Computed values

r2SCAN predicts that Rb2SrCd2O4 in C2/m has a formation energy from the elements of -1.6 eV/atom. r2SCAN+U gives LaFeO2(O2) in P-1 a formation energy from the elements of -2.1 eV/atom. r2SCAN predicts that SrCu2AlSe4 in I-42m has a formation energy from the elements of -1.0 eV/atom. r2SCAN predicts that Ca2(Cl2)(SO4)2 in C2/m has a formation energy from the elements of -2.0 eV/atom. r2SCAN+rVV10 predicts that C4H10Cu2I2N2 in C2/c has a formation energy from the elements of -0.2 eV/atom. r2SCAN predicts that SrZnSbF in P4/nmm has a formation energy from the elements of -2.0 eV/atom. r2SCAN gives Cs2AgZnF6 in I4/mmm a formation energy from the elements of -2.4 eV/atom. r2SCAN predicts that TiMnRh2 in Fm-3m has a formation energy from the elements of -0.8 eV/atom. r2SCAN gives CaGa2Al4 in P42/mnm a formation energy from the elements of -0.2 eV/atom. r2SCAN+rVV10 predicts that AgVBr6 in R-3 has a formation energy from the elements of -0.7 eV/atom. r2SCAN+rVV10 gives HfZrBiSb in P-3m1 a formation energy from the elements of -0.5 eV/atom. r2SCAN gives BaYSn2 in P4/mmm a formation energy from the elements of -0.7 eV/atom. r2SCAN+rVV10 gives Tl2Sc2UTe6 in C2/m a formation energy from the elements of -1.0 eV/atom. r2SCAN predicts that HfPd12Au6 in R-3 has a formation energy from the elements of -0.3 eV/atom. r2SCAN gives RaH2SiP4O14 in P-1 a formation energy from the elements of -2.4 eV/atom. r2SCAN predicts that Pt9AgIn2 in P4/mmm has a formation energy from the elements of -0.3 eV/atom.